DFT results

Formula & Space group & Method & Result \\
\hline
Nb3Rh & Pm-3n & r2SCAN & degree of cancellation of the positive thermal expansivity contribution by negative-γ phonon modes at T = 300 K (r2SCAN meta-GGA) 0.00 %; orientationally averaged coefficient of linear thermal expansion α$_L$ at 300 K from fully quasiharmonic r²SCAN calculations 5.6 ppm/°C; thermal stress σ$_{th}$ per kelvin on Si (α from r2SCAN) 1.03 MPa/K \\
Fe$_5$Pd$_7$ & No. 12 & r2SCAN & degree of cancellation of the positive thermal expansivity contribution by negative-γ phonon modes at T = 300 K (r2SCAN meta-GGA) 0.00 %; orientationally averaged coefficient of linear thermal expansion α$_L$ at 300 K from fully quasiharmonic r²SCAN calculations 13.8 ppm/°C \\